the reaction CH3CH(CH3)OH* → CH3C(CH3)OH* + H* on Mo(110) precovered with 10.7 F per nm², 1.12 nm² cell / optB88-vdW//rev-vdW-DF2 (remark: the same calculation in rev-vdW-DF2 missed its lab check on clean surfaces' barriers; the layer has a lower arrangement that the search missed; the barrier may be too high, as the path starts above the reactants' lowest state; the barrier may be too low, as DFT didn't follow the whole path; any barrier to entering the layer is left out) / E_a,app (from the gas-phase reactant): 0.05 eV
interstitially incorporated Al in amorphous W₃₆Si₁₄N₅₀, relaxed from the largest voids, site-averaged / RPBE on r2SCAN geometries (remark: the same calculation in r2SCAN missed its lab check; a learned potential made the glass; the glass settled further at some sites; an estimate, as the glass settled further at some sites; single hops understate the barrier to diffusion) / E_sol at the TS of the minimum-barrier hop (vs. bulk Al): 0.62 eV
diamond (carbon), Re substitutional (Re_C), charge +1, spin 1, about Td symmetry, nucleus: C with 4 C at 1.52 to 1.54 Å, 5.06 Å from the atom with the most spin, mean of 12 alike / r2SCAN on HSE06 geometries (remark: in a test radical the isotropic part was over 25% off the all-electron value) / isotropic HFCC for ¹³C: 0.99 MHz / dipolar part of the ¹³C hyperfine interaction, (A∥ − A_iso)/2: 0.19 MHz
baddeleyite (zirconia), O vacancy paired with Si on the Zr site (V_O–Si_Zr), charge -1, spin 1/2, on the O site with 3 Zr at a mean 2.09 Å, about C1 symmetry, nucleus: Zr with 6 O at 2.03 to 2.20 Å, 3.45 Å from the atom with the most spin / r2SCAN on HSE06 geometries (remark: the isotropic part is numerically unsure by about 3 MHz; the isotropic part lacks core polarization; in a test radical the isotropic part was over 25% off the all-electron value) / a_iso(⁹¹Zr): -8.14 MHz
lone In adatom at a square-microfaceted A step on Al(111) / DFT (PBEsol) / relative energy of the lower-edge step site (terrace = 0): -0.558 eV
LaF₃ surface with (0001) orientation, ligand transfer F* + HCOOH → HCOO* + HF, which hands HCOO to a top La atom (originally bonded to 9 F), 1.33 nm² slab cell / r2SCAN+rVV10 / new oxygen–lanthanum bond length in the product: 2.53 angstrom
amorphous In-Zn oxide (In:Zn = 2:1), In atom (bonded to 6 O; 3.47 Å from the defect) at interstitial H (charge -1; as H on metal; nearest metals Zn at 1.8 Å, In at 1.9 Å, Zn at 2.3 Å, Zn at 2.9 Å and In at 3.5 Å) / DFT (r2SCAN) (remark: not checked against measurements; a learned potential made the glass; usually not the lowest form at this charge; without the cell's charged background, about 0.2 eV higher per unit of positive charge; with the core hole its sign may differ) / initial-state In 1s core-level binding energy shift relative to the In average in the defect-free film: 0.09 eV / change in the atom's initial-state In 1s binding energy on introducing the defect: -0.07 eV
4H-SiC (P63mc), Rh on Si's site, 4H polytype, charge -1, spin 1, on the hexagonal site of Si, about Cs symmetry / r2SCAN on HSE06 geometries (remark: the ground state is unsure) / integrated spin density summed over all C sites: 0.81 electrons / integrated spin density summed over all Rh sites: 0.86 electrons / integrated spin density summed over all Si sites: 0.34 electrons
In-Ga-Zn oxide (amorphous, 2:1:1 metal atomic ratio), metal atom (of those within 4 Å) whose 1s level changes most at an O vacancy (charge +2) / r2SCAN ΔSCF (remark: not checked against measurements; a learned potential made the glass; most sites include a lasting rearrangement of the glass) / site-to-site variation (1σ) in the Ga 2p core-level shift across the 5 sites where the atom in question is Ga: 0.44 eV
adsorbate-free Co(0001), Zr atom (bonded to 4 Cl, and to 3 Co of the surface) of intact adsorbed ZrCl4, 1.19 nm⁻² coverage / PBEsol ΔSCF on r2SCAN+rVV10 geometries (remark: its lab check passed, but had no case like this; its calibration, in a metal, may not carry over; about the mean of a spin-split line; less sure for a transition metal in a compound) / BE(Zr 3d5/2) relative to the Fermi edge with single-line experimental calibration: 180.07 eV
CO/amorphous HfO₂ adsorption system with a bare substrate, molecularly adsorbed at 0.84 per nm² / ωB97M-V//r2SCAN+rVV10 (remark: not checked against measurements; one small patch, and a learned potential made the glass) / adsorption energy, negative when adsorption is favourable: -0.71 eV
reaction Ru(PhEt)(chd)* → Ru(PhEt)* + chd* on Ru(10-15) precovered with 11.8 H per nm², 1.69 nm² cell, PhEt: ethylbenzene, chd: 1,3-cyclohexadiene / harmonic transition-state theory on optB88-vdW//rev-vdW-DF2 (remark: the same calculation in rev-vdW-DF2 missed its lab check on clean surfaces' barriers; the barrier may be far too high, as the top wasn't joined to the reactant; any barrier to entering the layer is left out; no saddle, as the path falls straight to the products; may be too fast, as any rise to the separated fragments isn't counted) / log10 of the unblocked reaction probability per gas-surface encounter at 300 °C (no blocking by the layer): 0.0
Ag-for-Ta substitution in amorphous TaB₂, averaged over sites / PBEsol on r2SCAN geometries (remark: not checked against measurements; a learned potential made the glass; only 2 sites gave a value; sites were chosen for an easy hop of the host's atom) / E_b(solute–V_Ta), neighbouring pair, positive for attraction: 0.24 eV
gallium nitride, Au on the Ga site (Au_Ga), charge +1, spin 3/2, about C3v symmetry, nucleus: Ga with 4 N at 1.94 to 1.95 Å, 5.52 Å from the atom with the most spin, mean of 3 alike / PBEsol on HSE06 geometries (remark: the isotropic part lacks core polarization) / gallium-69 contact hyperfine constant: -3.10 MHz / b(⁶⁹Ga) (axial hf term, A∥ = a + 2b): 0.17 MHz
α-cristobalite SiO2(101) with 4.9 single silanols per nm², band of the bend of OH bonded to Si (mixed with the bend of OH bonded to Ge; the higher in wavenumber of 2 such; one mode per cell) at the reacting site before the step Ge-O-H* + HfCl4 → Ge-O-HfCl3* + HCl (earlier: GeCl4 binds at O-H and loses Cl as HCl, then H2O replaces the grafted group's Cl with OH, releasing HCl (three times)), 1.6 nm² cell / rev-vdW-DF2 (remark: such values missed their lab check in r2SCAN+rVV10) / harmonic vibrational frequency: 1040 1/cm
amorphous In-Ga-Zn oxide (In:Ga:Zn = 4:1:1), In atom (bonded to 6 O; 2.67 Å from the defect) at two interstitial H from a split H2 (charge 0; as one H on metal and a hydroxyl; the metals nearest to either H are In at 1.8 Å, In at 2.6 Å, In at 2.6 Å, In at 2.6 Å and In at 2.7 Å) / DFT (r2SCAN) (remark: such values missed their lab check, which had only other elements; a learned potential made the glass) / ¹¹⁵In NMR quadrupolar coupling parameter C_Q: -165 MHz / EFG tensor asymmetry: 0.71
BN (F-43m), interstitial Fe, charge -1, 1 unpaired electron, no free-carrier scattering, 1e20 defects/cm³ / HSE06 (partly with r2SCAN force constants) + T-matrix and Boltzmann transport (remark: the same calculation in r2SCAN missed its lab check on dopants that give free carriers; the defect's scattering is probably a little low; leaves out scattering by the defect's spin or reorientation; may not be converged in the phonon mesh; from a small supercell, whose images affect the defect strongly) / phonon thermal conductivity at 300 K including only the defect's force-constant perturbation and not its mass: 305 W m-1 K-1
amorphous indium-zinc oxide (5:1 In:Zn), O atom (bonded to 3 In and 1 Zn; 3.70 Å from the defect) at an O vacancy (charge +2; the missing O was bonded to 2 In and 1 Zn; nearest metals Zn at 2.1 Å, In at 2.5 Å, In at 2.5 Å, Zn at 2.6 Å and In at 3.4 Å) / DFT (r2SCAN) (remark: not checked against measurements; a learned potential made the glass; without the cell's charged background, about 0.2 eV higher per unit of positive charge; with the core hole its sign may differ) / initial-state O 1s core-level binding energy shift relative to the O average in the defect-free film: -0.13 eV / change in the atom's initial-state O 1s binding energy on introducing the defect: -0.31 eV
bare InAs(001)-β2(2×4), reaction CCl4(g) → CCl3* + Cl* (dissociative adsorption; CCl3 goes to the As atom and Cl to the In atom) at a threefold atom at the trench's edge and the dimer atom that it bears (bare In and bare As), in-plane supercell area 2.96 nm² / rev-vdW-DF2//r2SCAN+rVV10 (remark: r2SCAN+rVV10 missed its lab check on barriers; its electronic state is in doubt) / activation energy from the adsorbed state: 0.48 eV / E_TS relative to separated reactants: 0.04 eV / backward reaction barrier: 1.92 eV / energetic span δE, max(E_j − E_i) with state j after state i: 0.48 eV
ScF₃(100) surface at its five-coordinated site, top Sc atom (originally bonded to 5 F) carrying 2 SCH3 (the surface has 2 F fewer), 1.62 nm² slab cell / r2SCAN+rVV10 (remark: a state may be metastable; includes a rearrangement of the surface) / QTAIM charge of the Sc atom: 2.10 e / total Bader charge on the ligands: -1.17 e / Sc atom outward displacement: 0.10 angstrom / shortest Sc–surface bond length: 1.96 angstrom / N_b(Sc–surface), remaining: 3
RuO₂(110)-supported Sb_4 cluster (bare support), lowest-energy structure found, unreacted with the surface / r2SCAN+rVV10 (remark: this method missed its lab check; the slab's magnetism may be an artefact) / −E_form per atom of the adsorbed cluster, relative to isolated adatoms (positive = stable): 0.38 eV / E_detach (one atom to an isolated adatom): 0.40 eV / energy released per atom on forming the adsorbed cluster from free gas-phase atoms (positive if exothermic): 3.28 eV / E_2 + E_2 − E_N (adsorbed clusters, N the total number of atoms): 0.07 eV
bare θ-TaN(0001), ending in Ta, surface Ta atom (bonded to 3 N, and to 2 O and Cl of the adsorbate; level with the adsorbate-free surface's top heavy atom) beside reacted MoO2Cl2 (split into ClMo (on Ta), 2 × O (on Ta) and Cl (on Ta)), 1.12 nm⁻² coverage / r2SCAN on r2SCAN+rVV10 geometries (remark: the surface is metastable, as it has a lower form; other products may be lower) / Bader atomic charge q(Ta) in the electronic ground state: 1.76 e / Bader atomic charge q(Ta) in the core-hole final state, hole charge counted: 1.24 e
reaction of the SiGe model cluster Si(OH)₃-GeH₃ with HF₂⁻ and NH₄⁺ in water that breaks the Si–Ge bond, associative route in 1 M pre-associated etchant with 3 extra explicit solvent waters / ωB97M-V/C-PCM//B3LYP-D4 (remark: this method missed its lab check; ωB97M-V's barriers for Ge and SiGe are far above those from measured etch rates) / Gibbs energy of activation at 25 °C taken as the largest increase from the reactants or any preceding minimum: 49.3 kJ/mol / log10 of the pseudo-first-order Eyring rate constant per bond in s⁻¹ at 25 °C and 1 mol/L preassociated etchant: 4.2
nitrogen on the oxygen site near the interface of SiO₂ on polar-face GaN, depth 1.3 Å in a-SiO₂ from interface 1 with the Ga face (0001) of GaN, site with 1 Ga and 1 Si neighbours / hybrid DFT (HSE06) (remark: one site in one model; a metastable level; this method missed its lab check; includes rebonding) / Franck–Condon (vertical) charge transition level, +1 → 0, above the GaN valence band edge: 2.15 eV / Franck-Condon shift in the final state of the +1 → 0 charge transition: 1.18 eV / Franck–Condon (vertical) charge transition level, 0 → +1, above the GaN valence band edge: -0.10 eV / Franck-Condon shift in the final state of the 0 → +1 charge transition: 1.07 eV / total mass-weighted displacement, +1/0: 6.0 amu^½ Å